Simulation summary

Compound  Symmetry  Case  Theory  Average volume per atom [Å^3/atom]
Na6OPo2  P-3m1, trigonal  -  PBEsol  24.5
MgBeSe2  I-42d, tetragonal  -  r2SCAN  21.3
TaVMoCu  F-43m  -  LDA  14.1
ZnNi2AuN  P4/mmm  -  r2SCAN+rVV10  11.6
Fe2Pt  Cmmm  -  r2SCAN  13.4
F (fluorine)  R-3m, rhombohedral  at 1.5 GPa  rVV10  12.2
LaSi3Ge2  Imm2, orthorhombic  -  PBEsol  19.0
SnPt3Ge2  P6/mmm, hexagonal  -  HSEsol  18.3
BeZnSe2  Pmc2_1, orthorhombic  -  r2SCAN  19.8
K4BrCl3  Imm2, orthorhombic  -  r2SCAN  40.1
Bi2AsS  R-3m, rhombohedral  -  MS-B86bl  26.1
Pd2SiGe2  Cm, monoclinic  -  BEEF-vdW  18.5
KRhO2  R-3m, rhombohedral  -  r2SCAN  12.6
MgHgZn2Se4  P-4m2, tetragonal  -4.5% biaxial strain in the (001) plane  WC  24.1
SrZrRhAl  F-43m, cubic  -  PBEsol  19.1
HfSSe  P3m1  -  HSE06+D3(BJ)  22.5